{"compound": "La2Fe3MoC4", "space_group": "C222", "method": "DFT-LDA", "remark": "doubtful: it includes the strain energy of another functional's geometry", "energy relative to the composition-weighted average of LaFe2C2 and LaMo2C2 in their I4/mmm forms [meV/atom]": 68.84}